Computed values

monoclinic AlInGa2Sb2As2 (Pm, monoclinic) by DFT (r2SCAN) -> AlInGa2Sb4–AlInGa2As4 mixing energy (Pm endmembers as reference) 28.79 meV/atom